{"compound": "amorphous SiO₂ surface bearing 4.1 OH groups per nm²", "system": "bis(ethylbenzene)molybdenum adsorbed on a full inhibitor layer of bis(dimethylamino)dimethylsilane (bound by SiMe2(NMe2)2 + H* → SiC4H12N* + C2H7N; 2.1 per nm²), 1.45 nm² cell, gas at 10 Pa", "method": "transition-state theory on HSE06-D3(BJ)//r²SCAN+rVV10", "remark": "not checked against measurements; one patch of a glass that a learned potential made; the slab has a lower form; with estimated vibrations", "log10 θ_eq of the intact molecule at 250 °C, neglecting reactions": -8.1}